PBEsol gives S incorporated on the O sublattice (site 2 of 3) in EuAl₃B₄O₁₂ (R32) (1 in 24) an energy of substitution of 4.99 eV.
OFR2 predicts that Sb incorporated on the Si sublattice (site 3 of 3) in Ca₄Au₅Si₃ (Cm) (1 in 9) (remark: doubtful: it includes the strain energy of another functional's geometry) has an energy of substitution of -0.10 eV.